Calculated properties

cubic Fe₄ScTa (space group F-43m), neutral missing Sc atom, 24-atom supercell, referenced to the pure elements by DFT (PBEsol) → E_f 3.31 eV
monoclinic As₂CaO₈Sn (space group C2/m), neutral missing Ca atom, 48-atom supercell, referenced to the pure elements by DFT (PBEsol) → E_f 10.67 eV